{"compound": "TaCrC2", "space_group": "No. 174", "method": "LDA", "density of states within about 0.4 eV of the Fermi level [states/eV per atom]": 0.447}
{"compound": "Ti2CGe MAX phase", "method": "PBE", "remark": "doubtful: the average over energy may be far from the value at the Fermi level itself, and can even change the other way", "density of states within about 0.4 eV of the Fermi level [states/eV per atom]": 0.417}